Computed values

Formula  Symmetry  Case  Theory  Result
Pb<sub>3</sub>ZrSn<sub>2</sub>O<sub>9</sub>  Pmm2  -  r2SCAN+rVV10  volume per atom 14 Å³ per atom
SnGeSi<sub>2</sub>O<sub>8</sub>  C2  -1.6% uniaxial strain along [100]  SevenNet-0 (machine-learned potential)  volume per atom 16 Å³ per atom
SnSi<sub>7</sub>  R3  -  PET-MAD-S 1.6 (machine-learned potential)  ΔH<sub>f</sub> 0.2 eV atom⁻¹
LaYB<sub>8</sub>C<sub>4</sub>  I4/mmm  -  LDA  volume per atom 9 Å³ per atom